A carbon antisite on the silicon site paired with a vanadium dopant on a silicon site in 4H-silicon carbide (P63mc) (4H polytype, charge -1, spin 1, on the quasi-cubic site of Si and the quasi-cubic site of Si, about C1 symmetry, nucleus: C with 4 C at 1.61 to 1.68 Å, part of the defect, 3.06 Å from the atom with the most spin) was studied in HSE06, where its principal ¹³C hyperfine coupling constant of smallest magnitude equals 13.0 MHz, its intermediate-magnitude principal value of the ¹³C hyperfine tensor equals 13.2 MHz, its ¹³C hyperfine principal value Azz (largest in magnitude) equals 16.3 MHz and its core-polarization correction to the ¹³C Fermi-contact hyperfine coupling equals -0.57 MHz.

Within r2SCAN on HSE06 geometries, a chlorine dopant on an oxygen site paired with a niobium dopant on a zirconium site in monoclinic zirconia (P21/c) (charge +1, spin 1/2, on the O site with 3 Zr at a mean 2.09 Å, about C1 symmetry, nucleus: O with 1 Nb at 2.10 Å and 3 Zr at 2.17 to 2.27 Å, 2.1 Å from the atom with the most spin) (remark: in a test radical the isotropic part was over 25% off the all-electron value) is found to have a ¹⁷O isotropic hyperfine coupling constant of -4.51 MHz and a ¹⁷O anisotropic hfi parameter (A∥ − a)/2 of -3.71 MHz.

Within PBEsol on rescaled r2SCAN geometries, interstitial C in VSi2 (P6222) (most stable site, C next to 4 Si and 4 V, C taken from diamond) (remark: not checked against measurements) is found to have an E_sol (no ZPE) of 2.74 eV.

Within RPBE//rev-vdW-DF2, CH3CH2I* → CH2CH2I* + H* on acac-precovered Ru(0001) (2.5 acac/nm²) (1.59 nm² cell, acac: acetylacetonate) (remark: the barrier may be too high, as the path starts above the reactants' lowest state; the clean surface's cell may differ in width; the clean surface's value is doubtful) is found to have an ETS(covered) − ETS(clean), both relative to the gas phase of 1.91 eV.

Within r²SCAN, a Ga atom (bonded to 4 O; 2.42 Å from the defect) at an O vacancy with two H 3.4 and 5.8 Å away (charge +2; as one H on metal and a hydroxyl; the missing O was bonded to 2 Ga and 1 Zn; the metals nearest to the vacant site are Ga at 1.7 Å, Ga at 2.0 Å, Zn at 2.2 Å, Ga at 3.3 Å and Zn at 3.4 Å) in Ga-Zn-O in the amorphous phase (Ga:Zn at. ratio 2:1) (remark: such values missed their lab check; a learned potential made the glass; includes a lasting rearrangement of the glass) is found to have a ⁷¹Ga QCC (C_Q) of 17.3 MHz and a quadrupolar asymmetry parameter ηQ of 0.85.

A rhodium dopant on a zirconium site in ordered Hf0.5Zr0.5O2 (P21) (an ordered alloy) was studied in DD-RSH-CAM (remark: less sure for a partly filled d or f shell), where its (2-/3-) thermodynamic transition level above the valence band edge equals 4.99 eV and its (2-/3-) thermodynamic transition level below the conduction band edge equals 1.73 eV.

Within RPBE//rev-vdW-DF2, the reaction Rh(acac)(cod)* → Rh(cod)* + acac* on Rh(111) precovered with 11.4 Al per nm² (1.57 nm² cell, acac: acetylacetonate, cod: 1,5-cyclooctadiene) (remark: the layer has a lower arrangement that the search missed; the search may have missed a lower arrangement of the layer; the top lies below the separated reactants or products) is found to have a transition-state energy relative to the gas-phase reactant of -1.83 eV.

As on In's site near the interface of HfO2 on In-terminated InAs(001) (0.9 Å into the InAs from interface 2, the lower cation-terminated (001) face of InAs against HfO2, at a site bonded to 2 As + 2 O) was studied in HSE06 (remark: one site in one model; one charge is only metastable; this method missed its lab check; includes rebonding), where its total mass-weighted displacement, +1/0 equals 14.7 amu^½ Å.

a shorted capacitor of polar (Pca21) Hf0.5Zr0.5O2 (111) between Pt(111) electrodes (8 cation planes thick, ordered alloy, fcc Pt strained to fit the film, abrupt single-domain model, polarization counted from cubic fluorite) was studied in HSE06 band edges on the r2SCAN+rVV10 line-up (remark: this method missed its lab check; an electrode reconstructed), where its Schottky barrier for electrons ΦBn (P away from the contact) equals 2.85 eV, its electron injection barrier at the electrode to which the polarization points equals 2.82 eV, its hole barrier height for polarization directed away from the interface equals 2.90 eV and its p-type SBH (polarization into the interface) equals 2.92 eV.

An ordered monolayer of the silanetriol C10H7F17O3Si (O-H* + R-Si(OH)3 → O-Si(OH)2R* + H2O, R = 1H,1H,2H,2H-perfluorodecyl) on α-quartz SiO2(10-10) with 7.6 vicinal silanols per nm² (3.82 molecules per nm², 1 per cell) was studied in r2SCAN+rVV10 on rev-vdW-DF2 geometries (remark: not checked against measurements; the silanes aren't cross-linked), where its monolayer formation energy per molecule from the uncoated substrate and the vapor (negative values favorable) equals -1.35 eV.

Within rev-vdW-DF2, SiH2CH2CHCH2* dissociation to CH2CHCH2* and SiH2* on the mixed Ni/Si termination of NiSi(010) (b < a < c setting) (remark: not checked against measurements) is found to have a ΔEr (each adsorbed species calculated separately) of -0.01 eV.

a van der Waals heterostructure of monolayer GaS on polar monolayer Ga2Te3 (α-In2Se3 structure) (2×2 on √3×√3 cells, rotated by 30°, the polar layer strained to fit, the polar layer's dipole away from GaS, which lies on its sixfold side) was studied in rev-vdW-DF2 (remark: not checked against measurements; sensitive to the choice of valence shells), where its Eb equals 13.33 meV/Å^2 and its spacing of the atomic planes bounding the van der Waals gap equals 3.510 angstrom.